Computed values

When the Ni$_{\mathrm{Ge}}$ defect in α-germanium selenide is calculated with HSE (remark: this method missed its lab check on levels), the classical electron capture barrier ΔE$_{b}$ (initial charge 0) is 0.30 eV.